P substituting for Ir at the Σ5 (310)[001] symmetric tilt grain boundary in CsCl-type IrAl, one solute atom per 0.85 nm² by RPBE (remark: not checked against measurements; the solute relaxes over 1 Å off that site) => segregation energy at the most stable site, relative to a substitutional site in bulk IrAl (negative = favorable segregation) -1.91 eV